Simulation summary

Q: What does PET-OMat-S (machine-learned potential) give for rhombohedral double perovskite TaBiBa₂O₆ (+2% uniaxial strain along [0001], other dimensions held)?
A: The E_strained − E_unstrained is 3.348 meV atom⁻¹ and the σ_uniaxial (tensile > 0) is 3.185 GPa.

Q: What does DFT-r2SCAN give for MoHfO₅ in C2/m (-2.4% uniaxial strain along [100])?
A: The E_strained − E_unstrained is 4.029 meV atom⁻¹ and the σ_uniaxial (tensile > 0) is -3.672 GPa.

Q: What does CHGNet 0.3.0 (machine-learned potential) give for an ultrathin sheet of W₃S₄Se₂ (+1.2% biaxial strain in its plane)?
A: The E_strained − E_unstrained is 3.695 meV atom⁻¹ and the average in-plane stress (tensile positive) is 1.583 N/m.

Q: What does PET-OMat-S (machine-learned potential) give for Ti2NbVO8 in Pmmm (-1% biaxial strain in the (001) plane)?
A: The E_strained − E_unstrained is 3.796 meV atom⁻¹ and the average in-plane stress (tensile positive) is -5.584 GPa.